First-principles data

When 27R-carborundum (at 300 K) is calculated with r²SCAN, the cubic forces at classical thermal displacements percent of harmonic is 10, the four phonon percent of heat carrying phonons scattering is 1 and the tunnelling percent of conductivity is 0.00.
When hexagonal lanthanum orthophosphate (at 600 K) is calculated with r²SCAN, the cubic forces at classical thermal displacements percent of harmonic is 19, the four phonon percent of heat carrying phonons scattering is 17 and the tunnelling percent of conductivity is 17.
We ran r²SCAN on B2AsP (#115) (at 300 K) and found that its cubic forces at classical thermal displacements percent of harmonic is 10, its four phonon percent of heat carrying phonons scattering is 4 and its tunnelling percent of conductivity is 0.00.
When barium manganese niobate (#164) (at 600 K) is calculated with r²SCAN+U, the cubic forces at classical thermal displacements percent of harmonic is 21, the four phonon percent of heat carrying phonons scattering is 17 and the tunnelling percent of conductivity is 36.
When ZnIrSbO6 (#102) (at 300 K) is calculated with r²SCAN, the cubic forces at classical thermal displacements percent of harmonic is 13, the four phonon percent of heat carrying phonons scattering is 5 and the tunnelling percent of conductivity is 2.
When RbFe2F6 (Pnma) (at 300 K) is calculated with r²SCAN+U, the cubic forces at classical thermal displacements percent of harmonic is 23, the four phonon percent of heat carrying phonons scattering is 14 and the tunnelling percent of conductivity is 44.
When EuIBr (#62) (at 600 K) is calculated with r²SCAN+rVV10, the cubic forces at classical thermal displacements percent of harmonic is 28, the four phonon percent of heat carrying phonons scattering is 20 and the tunnelling percent of conductivity is 32.
When Pr2TiO5 (Pnma) (at 600 K) is calculated with r²SCAN, the cubic forces at classical thermal displacements percent of harmonic is 20, the four phonon percent of heat carrying phonons scattering is 10 and the tunnelling percent of conductivity is 27.